[rev-vdW-DF2] the reaction Ti(CH3)Cl2* → TiCl2* + CH3* on Si-terminated C49-TiSi2(021) (axes a < c < b) (remark: this method missed its lab check; the surface itself rearranges): activation energy from the adsorbed reactant = 0.25 eV
[rev-vdW-DF2] MoO₂Br₂(a) → MoO₂Br(a) + Br(a) on the Mo(110) surface with a preadsorbed hydrogen density of 10.7 atoms/nm², 1.12 nm² cell (remark: this method missed its lab check on clean surfaces' barriers; it may split as it lands; the layer rearranges into a higher form than its reference, and a lower one may exist): activation energy from the adsorbed reactant = 0.21 eV
[rev-vdW-DF2] reaction cyclo[CCCHCHCHCH]* → CCHCHCHCHC* on Si-terminated TiSi(210) (axes b < c < a) (remark: this method missed its lab check): activation energy from the adsorbed reactant = 1.04 eV
[rev-vdW-DF2] CH₃CHC(a) → CH₂CHC(a) + H(a) on the Ni(111) facet (remark: this method missed its lab check): activation energy from the adsorbed reactant = 0.80 eV
[RPBE//rev-vdW-DF2] SiHI₂* -> SiHI* + I* on RhSi(011) with the MnP structure, Si-terminated, in the b < a < c setting: activation energy from the adsorbed reactant = 0.07 eV
[RPBE//rev-vdW-DF2] reaction C5H6* → C5H5* + H* on the Ir(211) surface: activation energy from the adsorbed reactant = 0.89 eV, TS energy vs. gas-phase reactant = -1.21 eV
[rev-vdW-DF2] Ti(NH)Br₄* → TiBr₄* + NH* on N/Ti-terminated TiN(100) (remark: this method missed its lab check): activation energy from the adsorbed reactant = 2.12 eV
[optB88-vdW//rev-vdW-DF2] decomposition of adsorbed CHCHCCHCHC to adsorbed CCHCHC and adsorbed C₂H₂ on the Co(0001) surface (remark: the same calculation in rev-vdW-DF2 missed its lab check): activation energy from the adsorbed reactant = 0.81 eV
[rev-vdW-DF2] reaction NbCp(CO)* → Nb(CO)* + (Cp)* on Si-terminated NbSi2(10-12) (remark: this method missed its lab check; the surface itself rearranges; the barrier may be too low, as DFT didn't follow the whole path): activation energy from the adsorbed reactant = 2.94 eV
[r2SCAN+rVV10//rev-vdW-DF2] *CHNH₂ → *NH₂ + *CH on the Al-terminated (110) facet of Al₃Ti (remark: the same calculation in rev-vdW-DF2 missed its lab check): activation energy from the adsorbed reactant = 0.61 eV
[RPBE//rev-vdW-DF2] reaction Mo((CH3)3CN)(N(CH3)2)2* → Mo((CH3)3CN)(N(CH3)2)* + N(CH3)2* on Si-terminated tetragonal MoSi2(112) (remark: the barrier may be too low, as DFT didn't follow the whole path): activation energy from the adsorbed reactant = 0.12 eV
[RPBE//rev-vdW-DF2] reaction Ru(C2H5)Cp(CO)2* → Ru(C2H4)Cp(CO)2* + H* on Ru(0001) precovered with 1.3 (Cp) per nm², 1.59 nm² cell: activation energy from the adsorbed reactant = 1.08 eV, TS energy vs. gas-phase reactant = 0.88 eV, change in transition-state energy from the clean surface, with both energies relative to the gas = 0.24 eV